Calculated properties

According to MS-PBEl, a neutral Pd-site vacancy (V_Pd) (11-fold site) in In3AuPd5 (P63/mcm, #193) (36-atom cell) has a density of electronic states g(E) within roughly 0.4 eV on either side of the Fermi level of 0.354 states/eV per atom.
At the r2SCAN level, the (100) surface of PtPb2 (I4/mcm) (7.0 Å film) shows a mean nearest-neighbour (NN) spacing of 2.778 Å, an extent of the slab's atomic coordinates along the surface normal of 5.524 Å and a shortest interatomic distance of 2.744 Å.
At the r2SCAN level, a neutral Ge vacancy in NaAuGe (Imm2) (24-atom cell) shows a density of electronic states g(E) within roughly 0.4 eV on either side of the Fermi level of 0.289 states/eV per atom.
According to HSE06, the InCu2Mg(110) surface (Fm-3m, #225) (8.9 Å film) (remark: doubtful) has a density of electronic states g(E) within roughly 0.2 eV on either side of the Fermi level of 0.261 states/eV per atom.
According to MACE-MPA-0 (machine-learned potential), the Al6NiCo(11-20) surface (R3m, #160) (5.5 Å film) has a surface formation energy of 1.16 J/m^2.
At the HSE06 level, Ba2In4GeSn3 (P-4m2, #115) shows a density of electronic states g(E) within roughly 0.4 eV on either side of the Fermi level of 0.291 states/eV per atom.
At the r²SCAN+D3(BJ) level, a nanosheet of CdI2-type SiS2 (1 layer) shows an IP of 6.75 eV.
According to r²SCAN+rVV10, substitutional Ni on the Au site (Ni_Au) in AuI (Fddd, #70) (1 in 16) has a theoretical largest energy gap near the Fermi level of 0.753 eV and a theoretical energy separation between the highest filled and lowest empty states of 0.753 eV.
According to PBEsol, a neutral F vacancy (12-fold site) in Na2UF6 (P-3) (36-atom cell) has a mean outward displacement of first-shell atoms from the defect site of -0.145 Å and a greatest distance moved by any host atom of 0.756 Å.
According to r²SCAN+rVV10, the YGe(001) surface (I41/amd, #141) (5.3 Å film) (remark: doubtful: it includes the strain energy of another functional's geometry) has a surface formation energy of 1.12 J/m^2.
At the SCAN+rVV10 level, Rh2Cr (P63/mmc, #194) shows a density of electronic states g(E) within roughly 0.2 eV on either side of the Fermi level of 0.733 states/eV per atom.
According to r2SCAN, CuScSe2 (P3m1, #156) has a mean atomic volume of 20.9 Å³ per atom.